{"compound": "MnNi2Al3", "system": "film, in (110) orientation,, roughly 8 Å in thickness, outermost Al sites occupied by In", "method": "HSEsol", "magnetic moment [μB per atom]": 0.5}